crystal  symmetry  case  functional  calculated E_g [eV]
Sn3SbO4F3  R3  in the Sn3AsO4F3 lattice  HSE06  3.66